## gaseous Pd(OAc)2, name: bis(acetato)palladium
ωB97M-V//ωB97X-D3(BJ) results
Pd 4d component of the MO emptied upon vertical ionization: 74 %
O 2p component of the MO emptied upon vertical ionization: 16 %
root-mean-square orbital radius r_rms of the electron removed by vertical ionization: 1.3 Å